{"formula": "bare Ru(0001) surface versus a methylated amorphous SiO2 surface used to model SiOCH, with 2.8 Si-CH3 and 1.4 OH per nm²", "case": "initial uptake of tricarbonyl(trimethylenemethane)ruthenium after the inhibitor trimethylamine (100 Pa; a layer with a one-molecule gap in each cell wherever it stays), precursor partial pressure 10 Pa", "xc": "transition-state theory on r2SCAN+rVV10 (no better than guessing on published processes)", "remark": "this method missed its lab check on sticking probabilities; first steps on ideal surfaces, not a film's selectivity; one patch of a glass that a learned potential made; the slab may have a lower form; this approach missed its lab check on selectivity; uptake on Ru(0001) is rough; uptake on SiOCH may be too low", "log10 of the relative uptake rate on Ru(0001) versus SiOCH at 150 °C": 10.6}